DFT results

Formula  Case  Theory  Longest Cl–Si bond in the adsorbed species [Å]
SiCl4 adsorbed on the Ni/Si-terminated (111) surface of NiSi at an acetylacetonate precoverage of 1.9 nm⁻²  1.54 nm² cell, acac: acetylacetonate  rev-vdW-DF2  2.04